At the DFT-r2SCAN level, YCu4Al2 (I4/mmm) shows a work of adhesion to Al(111) by r2SCAN of 2.65 J/m².
At the DFT-r2SCAN level, Tl2ZrO3 (P21/m) (partner: Al(111), face: (1 0 0)) shows a work of adhesion to Al(111) by r2SCAN of 0.11 J/m², a wetting ratio with Al(111) by r2SCAN of 0.061 and an energy of the interface with Al(111) by r2SCAN of 0.88 J/m².
According to DFT-r2SCAN, AuTl2 (I4/mcm) has a work of adhesion to Al(111) by r2SCAN of 1.41 J/m².
According to DFT-r2SCAN, CaAuGa (Pnma) has a work of adhesion to Al(111) by r2SCAN of 1.13 J/m², an energy of the interface with Al(111) by r2SCAN of 0.55 J/m² and a wetting ratio with Al(111) by r2SCAN of 0.60.